DFT results

1. amorphous-phase InGaZnO4, Zn atom (bonded to 3 O; to 4 O without the defect; 3.97 Å from the defect) at interstitial H (charge -1; as a hydroxyl; nearest metals Ga at 2.3 Å, In at 2.4 Å, Ga at 2.4 Å, Ga at 2.6 Å and In at 3.0 Å): LAK on r2SCAN geometries (remark: such values missed their lab check; a learned potential made the glass; metals trap two of the electrons, and in HSE06 such forms are almost never as stable as charge +1; includes a lasting rearrangement of the glass) C_Q(⁶⁷Zn) -45.9 MHz
2. indium zinc oxide (amorphous, 1 In per 3 Zn), Zn atom (bonded to 4 O; 2.83 Å from the defect) at interstitial H (charge +1; as a hydroxyl; nearest metals Zn at 2.4 Å, Zn at 2.5 Å, Zn at 2.6 Å, In at 2.7 Å and Zn at 2.8 Å): r2SCAN (remark: such values missed their lab check; a learned potential made the glass; includes a lasting rearrangement of the glass) C_Q(⁶⁷Zn) -22.8 MHz, EFG tensor asymmetry 0.47
3. gallium zinc oxide (amorphous, 1 Ga per 2 Zn), Zn atom (bonded to 4 O; 2.52 Å from the defect) at an O vacancy holding one H (charge +1; as H on metal; the missing O was bonded to 4 Zn; nearest metals Zn at 1.8 Å, Zn at 2.0 Å, Zn at 2.5 Å, Zn at 3.0 Å and Ga at 3.0 Å): r2SCAN (remark: such values missed their lab check; a learned potential made the glass) C_Q(⁶⁷Zn) 32.4 MHz, EFG tensor asymmetry 0.40
4. amorphous In-Ga-Zn oxide (In:Ga:Zn = 1:1:4), Zn atom (bonded to 4 O; 3.65 Å from the defect) at interstitial H (charge -1; as H on metal; nearest metals In at 1.8 Å, In at 2.0 Å, Zn at 3.0 Å, Zn at 3.0 Å and Zn at 3.2 Å): HSE06 on r2SCAN geometries (remark: such values missed their lab check; a learned potential made the glass; usually not the lowest form at this charge; includes a lasting rearrangement of the glass) C_Q(⁶⁷Zn) -24.8 MHz
5. amorphous In-Ga-Zn oxide (In:Ga:Zn = 4:2:3), Zn atom (bonded to 4 O at 1.86 to 2.12 Å), defect-free, quenched sample 4: r2SCAN with semicore states (remark: such values missed their lab check; a learned potential made the glass) C_Q(⁶⁷Zn) -30.2 MHz